Simulation summary

Calculations on monoclinic Y2AlN3 in C2/c with HSE06 yield a theoretical Eg of 2.7 eV.